Computed values

r²SCAN run on zinc-blende GaP [F-43m], O on P's site next to Zn on Ga's site, net spin 1 μB at charge -1 and 0 μB at charge -2 (remark: one charge is never the lowest (negative U); the pair isn't bound at some charges) finished: mass-weighted displacement ΔQ between the charge states (-1/-2) = 8.83 amu^½ Å, largest displacement of an atom between the charge states (-1/-2) = 0.84 Å
HSE run on 4H-silicon carbide, As_Si–V_C complex, on the hexagonal C and hexagonal Si sites, net moment 1 μB at charge +2 and 0 μB at charge +1 finished: mass-weighted displacement ΔQ between the charge states (+2/+1) = 1.44 amu^½ Å, largest displacement of an atom between the charge states (+2/+1) = 0.14 Å
HSE run on H_i near the SiO2/GaN interfaces (polar faces of GaN), in a-SiO2, 0.1 Å from the SiO2/GaN(000-1) interface (N face, interface 2), bound to 1 N for q = +1 and 1 Si for q = -1 (remark: one site in one model; one charge is only metastable; this method missed its lab check; includes rebonding) finished: mass-weighted displacement ΔQ between the charge states (+1/-1) = 9.7 amu^½ Å
HSE run on α-quartz silica, Ga_Si–H_i complex, N↑ − N↓ equivalent to 1 μB at q = +1 and 0 μB at q = 0 finished: mass-weighted displacement ΔQ between the charge states (+1/0) = 2.22 amu^½ Å, largest displacement of an atom between the charge states (+1/0) = 0.18 Å
r²SCAN run on wurtzite gallium nitride [P63mc], point defect Au_i, overall spin moment 0 μB when the defect charge is +1, 1 μB when it is 0, metastable arrangement when it is +1 finished: mass-weighted displacement ΔQ between the charge states (+1/0) = 5.57 amu^½ Å, largest displacement of an atom between the charge states (+1/0) = 0.61 Å
DD-r²SCAN run on diamond cubic silicon, Zn_Si–V_Si complex, N↑ − N↓ equivalent to 0 μB at q = 0 and 1 μB at q = -1 (remark: it has rearranged away from the named sites) finished: mass-weighted displacement ΔQ between the charge states (0/-1) = 0.83 amu^½ Å, largest displacement of an atom between the charge states (0/-1) = 0.04 Å
HSE run on interstitial H near the a-Al2O3/a-In3GaZn2O8 interface, 6.8 Å from interface 2 in a-In3GaZn2O8, bonded to 1 O for q = +1 and to 1 In + 1 Zn for q = -1 (remark: one site in one model; one charge is only metastable; this method missed its lab check; includes rebonding) finished: mass-weighted displacement ΔQ between the charge states (+1/-1) = 9.2 amu^½ Å
DD-r²SCAN run on monoclinic hafnium oxide [P21/c], point defect Rh_Hf, N↑ − N↓ equivalent to 3 μB at q = +2 and 2 μB at q = +1 (remark: the same atoms are lower as another defect; the spin is unsure) finished: mass-weighted displacement ΔQ between the charge states (+2/+1) = 3.12 amu^½ Å, largest displacement of an atom between the charge states (+2/+1) = 0.13 Å
HISS run on diamond-cubic germanium, point defect Se_Ge, N↑ − N↓ equivalent to 1 μB at q = +1 and 0 μB at q = 0 finished: mass-weighted displacement ΔQ between the charge states (+1/0) = 0.51 amu^½ Å, largest displacement of an atom between the charge states (+1/0) = 0.01 Å
HSE run on beta-silicon nitride, point defect Rh_Si, N↑ − N↓ equivalent to 0 μB at q = +1 and 1 μB at q = 0 finished: mass-weighted displacement ΔQ between the charge states (+1/0) = 1.54 amu^½ Å, largest displacement of an atom between the charge states (+1/0) = 0.12 Å
HSE run on interstitial H near the interface of amorphous HfO2 on amorphous InGaZnO4, 0.5 Å into the amorphous HfO2 from interface 1, bonded to 1 O at charge +1, bonded to 1 In + 1 Zn at charge -1 (remark: one site in one model; one charge is only metastable; this method missed its lab check; includes rebonding) finished: mass-weighted displacement ΔQ between the charge states (+1/-1) = 10.5 amu^½ Å
HSE run on cubic diamond (carbon), point defect Cu_C, N↑ − N↓ equivalent to 3 μB at q = 0 and 2 μB at q = -1 finished: mass-weighted displacement ΔQ between the charge states (0/-1) = 0.86 amu^½ Å, largest displacement of an atom between the charge states (0/-1) = 0.09 Å
HSE run on HfZrO4 (HZO) [Pc], point defect W_Hf, N↑ − N↓ equivalent to 0 μB at q = +2 and 1 μB at q = +1 finished: mass-weighted displacement ΔQ between the charge states (+2/+1) = 1.90 amu^½ Å, largest displacement of an atom between the charge states (+2/+1) = 0.14 Å
r²SCAN run on monoclinic zirconia [P21/c], point defect Cr_Zr, N↑ − N↓ equivalent to 2 μB at q = 0 and 3 μB at q = -1 finished: mass-weighted displacement ΔQ between the charge states (0/-1) = 1.86 amu^½ Å, largest displacement of an atom between the charge states (0/-1) = 0.13 Å
HISS run on α-alumina, point defect Rh_Al, N↑ − N↓ equivalent to 2 μB at q = -2 and 1 μB at q = -3 (remark: one charge is never the lowest (negative U)) finished: mass-weighted displacement ΔQ between the charge states (-2/-3) = 7.53 amu^½ Å, largest displacement of an atom between the charge states (-2/-3) = 0.92 Å
HSE run on interstitial O near the a-Al2O3/a-InGaZnO4 interface, 3.9 Å into the amorphous InGaZnO4 from interface 1, bonded to 1 Ga + 2 O at charge +2, bonded to 1 Ga + 2 In at charge -2 (remark: one site in one model; a metastable level; the glass itself may hold the carrier; this method missed its lab check; includes rebonding) finished: mass-weighted displacement ΔQ between the charge states (0/-1) = 8.5 amu^½ Å
HSE run on ordinary Si-Si bond near the interface between SiO2 and Si(001) (model 3), 1.5 Å inside Si, measured from interface 1, 1 O + 3 Si bonded (remark: one site in one model; one charge is only metastable; this method missed its lab check; includes rebonding) finished: mass-weighted displacement ΔQ between the charge states (+2/0) = 8.7 amu^½ Å
HSE run on zinc-blende SiGe [F-43m], Pt on Si's site, an ordered alloy, net spin 2 μB at charge 0 and 1 μB at charge -1 (remark: the same atoms are lower as another defect; the spin is unsure) finished: mass-weighted displacement ΔQ between the charge states (0/-1) = 3.48 amu^½ Å, largest displacement of an atom between the charge states (0/-1) = 0.16 Å
HISS run on InGaZnO4 (IGZO) [P2/m], Al_Zn–V_O complex, cation-ordered structure, O site coordinated by 3 In + 1 Zn (mean distance 2.12 Å), total magnetic moment 0 μB for q = +3 and 1 μB for q = +2 (remark: one charge is never the lowest (negative U); the pair isn't bound at some charges) finished: mass-weighted displacement ΔQ between the charge states (+3/+2) = 3.82 amu^½ Å, largest displacement of an atom between the charge states (+3/+2) = 0.18 Å
HSE run on zinc-blende InP [F-43m], Au on In's site, net spin 2 μB at charge 0 and 1 μB at charge -1 (remark: the spin is unsure) finished: mass-weighted displacement ΔQ between the charge states (0/-1) = 2.93 amu^½ Å, largest displacement of an atom between the charge states (0/-1) = 0.12 Å
HSE run on an O vacancy near the interface of Hf0.5Zr0.5O2/SiO2 on Si(001), 0.1 Å into the amorphous Hf0.5Zr0.5O2 from interface 3, the second interface of SiO2 with Hf0.5Zr0.5O2, at a site bonded to 1 Si + 1 Zr (remark: one site in one model; one charge is only metastable; a lower structure may be missing; this method missed its lab check; includes rebonding) finished: mass-weighted displacement ΔQ between the charge states (+2/0) = 20.0 amu^½ Å
HISS run on beta-Ga2O3 [C2/m], vacancy of Ga, on the Ga site with 4 O neighbours at a mean 1.84 Å, net spin 2 μB at charge -1 and 1 μB at charge -2, in a metastable form at charge -1 (remark: one charge is never the lowest (negative U)) finished: mass-weighted displacement ΔQ between the charge states (-1/-2) = 2.64 amu^½ Å, largest displacement of an atom between the charge states (-1/-2) = 0.15 Å